A surface Hf atom (bonded to 4 F and 4 O; 2.2 Å below the adsorbate-free surface's top heavy atom) beside intact adsorbed BuSH on fluorinated monoclinic HfO2(-111), with 18.3 F per nm² (coverage 0.76 per nm²) was studied in r²SCAN ΔSCF on r²SCAN+rVV10 geometries (remark: its lab check passed, but had no case like this; the surface is metastable, as it has a lower form; its calibration, in a metal, may not carry over; a bond of the surface opens; less sure for a transition metal in a compound), where its Hf 4f7/2 core-level binding energy (CLBE, from the surface's pre-adsorption vacuum level, aligned to one measured peak) equals 24.76 eV.

Within PBEsol on r²SCAN+rVV10 geometries, the W/o-Hf0.5Zr0.5O2/W stack in short circuit ((001)-oriented Pca2_1 film, (110)-oriented metal) (8 cation planes thick, ordered alloy, bcc W strained to fit the film, abrupt single-domain model, polarization counted from cubic fluorite, with 1/2 F added for each outermost cation at its top interface, polarized toward the top interface) (remark: not checked against measurements) is found to have an E_⊥ in the film (normal to the film plane, negative if opposing P) of 3.0 MV/cm.